Simulation summary

ZrSnMoO6 (Cm) was studied in r2SCAN, where its mean distance between the tin site and the 7 closest atoms equals 2.161 Å.